Simulation summary

Within r2SCAN+rVV10, CO2 adsorbed on fluorinated monoclinic HfO2(-111), with 18.3 F per nm² (coverage 0.76 per nm², intact) (remark: not checked against measurements; the surface is metastable, as it has a lower form) is found to have an E$_{slab}$+ads − E$_{slab}$ − E$_{ads}$,free of -0.37 eV.

bare Si(111)-(2×2) with adatoms and rest atoms, with adsorbed SiCl$_{4}$ (coverage 0.65 per nm², intact) was studied in r2SCAN+rVV10 (remark: this method missed its lab check; at best metastable, as a reacted form is lower in r2SCAN+rVV10), where its E$_{slab}$+ads − E$_{slab}$ − E$_{ads}$,free equals -0.48 eV.

dicobalt hexacarbonyl tert-butylacetylene adsorbed on α-quartz SiO2(0001) with 9.7 geminal silanols per nm² (coverage 0.70 per nm², intact) was studied in r2SCAN+rVV10 (remark: this method missed its lab check), where its E$_{slab}$+ads − E$_{slab}$ − E$_{ads}$,free equals -0.81 eV.

a single oxygen atom adsorbed on the clean α-Al$_{2}$O$_{3}$(0001) surface (coverage 0.73 per nm²) was studied in rev-vdW-DF2//r2SCAN+rVV10 (remark: not checked against measurements), where its E$_{slab}$+ads − E$_{slab}$ − E$_{ads}$,free equals -2.38 eV and its E$_{ads}$ (vs. ½ O$_{2}$) equals 0.70 eV.

C$_{2}$H$_{6}$* on Ru(10$\bar{1}$5) was studied in optB88-vdW//rev-vdW-DF2 (remark: the same calculation in rev-vdW-DF2 missed its lab check), where its chemisorption or physisorption energy (negative if bound) equals -0.49 eV and its formation energy referenced to gas-phase CH$_{4}$ and H$_{2}$ equals 0.23 eV.

CO$_{2}$* on Mo(111) was studied in rev-vdW-DF2 (remark: this method missed its lab check), where its chemisorption or physisorption energy (negative if bound) equals -2.00 eV and its formation energy referenced to gas-phase H$_{2}$O, CH$_{4}$ and H$_{2}$ equals -0.02 eV.

Within RPBE//rev-vdW-DF2, CO-precovered Ir(111) (5.8 CO per nm²) with adsorbed CO$_{2}$ (1.03 nm² cell) (remark: the same calculation in rev-vdW-DF2 missed its lab check on clean surfaces) is found to have a chemisorption or physisorption energy (negative if bound) of 0.06 eV and an adsorption energy relative to that on the clean surface (positive = destabilized) of -0.05 eV.